At the DFT-HSE06 level, BeAl2GeN4 (Pmn2_1) shows a calculated band gap of 5.27 eV.
According to a fit to the RPA's screening (on r2SCAN's bands), ordered Ge0.25Si0.75C (Pmn2_1) has a range-separation parameter of 1.42 Å⁻¹.
At the r2SCAN, of the electrons alone, at long wavelengths level, Zn2NCl (Pna2_1) shows an optical anisotropy Δn of 0.047 and a refractive index of 2.084.
At the DFT-r2SCAN level, Hf2CN (R-3m) shows an elastic shear modulus of 199 GPa and a modulus of elasticity in tension of 477 GPa.
According to a fit to the RPA's screening (on r2SCAN's bands), MgAl2SiN4 (Pc) has a range-separation parameter of 1.39 Å⁻¹.
According to DFT-r2SCAN, Zr2V2C3 (C2/m) has a volume of 12.4 A^3/atom.
At the r2SCAN+rVV10 level, RaGe2Te5 (Fd-3m) shows a crystal density of 5.42 g/cm³, a signed distance to the hull of all other phases (positive above) of 66 meV atom⁻¹ and an atomization energy per atom of 3.27 eV/atom.
According to RPBE, Co2GaAs (Pmm2) (compare: mixture) has a volume V from the Hammer–Hansen–Nørskov functional (RPBE) of 14.36 A^3/atom and an E_form (GGA-RPBE) of -0.176 eV/atom.
According to DFT-r2SCAN, kappa-Ga2O3 has a hydrostatic charge constant (dh) of 1.1 pC/N, a minimum principal piezoelectric strain coefficient for a field along the polar axis of -3.6 pC/N, a largest shear piezoelectric strain constant of 15.3 pC/N and a max. thickness-shear k² of 7.2 %.
At the DFT-r2SCAN level, RuIr2ZnGa2Ge2 (Pnna) shows an elastic shear modulus of 85 GPa and a modulus of elasticity in tension of 220 GPa.
At the DFT-r2SCAN level, BaCdOS (P63mc) shows a volume of 23.9 A^3/atom.
At the r2SCAN+U level, Mg5V6O10F2 (P4/mmm) shows a magnetic moment per atom of 0.00 Bohr magnetons per atom.
At the DFT-r2SCAN level, Ca2AgI5 (C2/m) shows a B0 of 11 GPa.
At the DFT-r2SCAN level, Sc2Ru3Si (P6_3/mmc) shows a crystal density of 7.36 g/cm³, a signed distance to the hull of all other phases (positive above) of 69 meV atom⁻¹, an atomization energy per atom of 5.89 eV/atom and a D(EF) of 0.65 per eV per atom.
At the r2SCAN+rVV10 level, Cd7In6Si4As16 (I-43m) shows a crystal density of 5.51 g/cm³, a signed distance to the hull of all other phases (positive above) of 99 meV atom⁻¹, an atomization energy per atom of 2.98 eV/atom and a D(EF) of 0.10 per eV per atom.
At the linear response in r2SCAN level, LaB12 (Fm-3m) (spin-orbit: if heavy) shows an electron-phonon interaction constant λ of 0.26.
At the DFT-HSE06 level, MnGa2GeN4 (Pmn2_1) shows a calculated minimum direct band gap of 2.63 eV, a calculated band-gap energy (incl. SOC) of 2.63 eV, a crystal density of 5.73 g/cm³ and a signed distance to the hull of all other phases (positive above) of 21 meV atom⁻¹.
When MoO2 (P21/c) is measured, the density is 6.534 g/cm³. According to r2SCAN+U, rutile MoO2 (P4_2/mnm) has a crystal density of 6.13 g/cm³ and a D(EF) of 0.096 per eV per atom.
According to G0W0 with the Wannier-Mott model (from r2SCAN), cristobalite-like GeSe2 (I-42d) (remark: with the binding by the Wannier-Mott model) has a lowest G₀W₀-BSE excitation energy at Q = 0 of 2.96 eV.
At the DFT-r2SCAN level, Ba2RhCd (P21/m) shows an E_form of -0.28 eV/atom.
According to r2SCAN+rVV10, Y4Se3S (R-3m) has an E_form of -2.10 eV/atom.
At the r2SCAN+rVV10 level, KCu2Se2 (I4/mmm) shows a crystal density of 5.15 g/cm³, a signed distance to the hull of all other phases (positive above) of -28 meV atom⁻¹, an atomization energy per atom of 3.56 eV/atom and a D(EF) of 0.50 per eV per atom.
At the r2SCAN+rVV10 level, the (100) surface of K3Cu5Se5 (C2221) shows a workfunction of 3.92 eV.
According to DFT-r2SCAN, ordered Zr0.5Ti0.5RuRhAl (P-4m2) (temperature: 300) (remark: without scattering by electrons) has a lattice thermal conductivity along the most conductive direction at 300 K (BTE, r2SCAN) of 20.50 W m⁻¹ K⁻¹, a κL (avg., isotopically pure, 300 K, r2SCAN-BTE) of 21.88 W m⁻¹ K⁻¹, a lattice thermal conductivity along the a axis at 300 K from the Boltzmann transport equation with r2SCAN of 20.19 W m⁻¹ K⁻¹, a r2SCAN lattice thermal conductivity κL in the b direction at 300 K from the phonon Boltzmann equation of 20.19 W m⁻¹ K⁻¹ and a lattice thermal conductivity κL in the c direction at 300 K from the phonon BTE with the r2SCAN functional of 20.50 W m⁻¹ K⁻¹.
At the DFT-HSE06 level, La6MoO12 (R-3) shows a magnetic moment per atom of 0.00 Bohr magnetons per atom.
According to r2SCAN+U, Lu2MoO6 (P2/c) (temperature: 300) has a phonon thermal conductivity in the c direction at 300 K from the BTE with r2SCAN+U force constants of 4.19 W m⁻¹ K⁻¹.
At the isotropic Eliashberg theory in r2SCAN level, Mg3B2O2 (R-3m) shows an isotropic Eliashberg Tc of 12.8 K.
According to a fit to the RPA's screening (on r2SCAN's bands), beta-NbON has a range-separation parameter of 1.49 Å⁻¹.
At the DFT-HSE06 level, ZrTi3O8 (P2) shows a volume of 10.7 A^3/atom.
According to DFT-r2SCAN, a (11-20)-oriented surface of Tb2Fe12As7 (P-6) has a γ_surf of 1.24 J/m2.
According to r2SCAN+rVV10, Li3ScTi4Co2Ni3Ge5 (P1) has a crystal density of 6.37 g/cm³, a signed distance to the hull of all other phases (positive above) of 20 meV atom⁻¹ and an atomization energy per atom of 4.71 eV/atom.
At the r2SCAN+rVV10 level, PbSe4 (P1) shows a magnetic moment per atom of 0.00 Bohr magnetons per atom.